DFT results

We ran LAK on r2SCAN geometries on a Zn atom (bonded to 5 O; 3.22 Å from the defect) at interstitial H (charge +1; as a hydroxyl; nearest metals In at 2.5 Å, Zn at 2.5 Å, Zn at 2.6 Å, Zn at 2.8 Å and Zn at 2.8 Å) in amorphous indium-zinc oxide (1:5 In:Zn) (remark: such values missed their lab check; a learned potential made the glass; includes a lasting rearrangement of the glass; the sign means little, as η is near 1) and found that its ⁶⁷Zn NQCC (C_Q) is -7.0 MHz.

We ran LAK on r2SCAN geometries on a Zn atom (bonded to 4 O at 1.90 to 1.99 Å) (the lower in coupling of 2 such) in amorphous indium-zinc oxide (1:2 In:Zn) (pristine, quenched model 5) (remark: such values missed their lab check; a learned potential made the glass) and found that its ⁶⁷Zn NQCC (C_Q) is 13.4 MHz.